Task: estimate the PBEsol result for Al2PAs in Pmn21 (on the lattice of Ga2PAs) (remark: without LO-TO splitting).
Answer: highest zone-center phonon frequency 427 cm⁻¹